r2SCAN meta-GGA predicts that Ga2Pd4Sr3 (C2/m, monoclinic) has a C46 of 6.4 GPa.

r2SCAN meta-GGA predicts that NbMn4Ni15 (P4/mmm) has a density of states at the Fermi energy of 0.47 per eV per atom.

r2SCAN meta-GGA gives Ga7PdSr2 (P-4m2, tetragonal) an average volume per atom of 21 Å³/atom.

r2SCAN meta-GGA predicts that AlY (Cmcm, orthorhombic) has an average volume per atom of 26 Å³/atom.

r²SCAN+rVV10 gives C12H10N2O3 (P-1, triclinic) a hole effective mass along a direction 10° from [1−10] of 3.9 m₀, a hole effective mass along a direction 11° from [11−1] of 12 m₀ and a hole effective mass along a direction 19° from [111] of 47 m₀.

r2SCAN meta-GGA gives La5Sn3O (P63/mcm) a ħω_p of 1.70 eV, an rms Fermi velocity ⟨v_F²⟩^(1/2) of 2.66 ×10⁵ m/s, a resistivity–mean free path product (ρλ) of 47.0 ×10⁻¹⁶ Ω m², a smallest principal plasma frequency of 1.66 eV, a maximum Drude plasma frequency of 1.78 eV and a figure of merit ρλ along the optimal transport axis of 37.6 ×10⁻¹⁶ Ω m².

r2SCAN meta-GGA gives double perovskite OsPr2LiO6 a shear elastic modulus of 58.3 GPa, a Young's modulus of elasticity of 150 GPa, a transverse contraction ratio of 0.29, a density of 7.76 g cm⁻³, a bulk modulus B of 114 GPa and an elastic anisotropy (universal index) of 0.62.

r2SCAN meta-GGA predicts that Cu4PtY5 (P4/mmm, tetragonal) (remark: metallic, and in good metals electrons carry most of the heat) has a Pugh ratio (K/G) of 2.17, a longitudinal sound velocity of 4.30 km/s, a transverse elastic wave velocity v_t of 2.30 km/s, a v_m of 2.56 km/s, a Θ_D of 277 K and a minimum lattice contribution to the thermal conductivity of 0.65 W/m-K.

r2SCAN meta-GGA predicts that ScRbO2 (P6_3/mmc, hexagonal) has a formation energy per atom of -2.9 eV atom⁻¹.

r2SCAN meta-GGA gives Au2EuCaGe2 (Imm2, orthorhombic) a net spin moment of 1.2 Bohr magnetons per atom.

r²SCAN+rVV10 predicts that Na3CeNp2Se6 (C2/m) has a ΔE_hull of 0.0 meV per atom, a cohesive energy of the solid of 4.62 eV atom⁻¹, a density of 5.95 g cm⁻³ and a ΔE_f with SOC of -1.772 eV atom⁻¹.

r2SCAN meta-GGA predicts that CdRh2Sr2 (Immm, orthorhombic) has a calculated bandgap of 0.0 eV.